formula	system	method	remark	core-level C 1s binding energy (from the vacuum level of the adsorbate-free surface, calibrated to one measured line) [eV]
α-cristobalite SiO₂(101) with 4.9 Q³ silanols/nm²	C atom (in C4H12NSi; bonded to 2 H, N and C; one of 2 alike) of the adsorbed product of the step O-H* + SiH2(NEt2)2 → O-SiH2(NEt2)* + HNEt2, θ = 0.61 nm⁻²	HSE06 ΔSCF on r²SCAN+rVV10 geometries	its lab check passed, but had no case like this; the product may have lower forms	291.31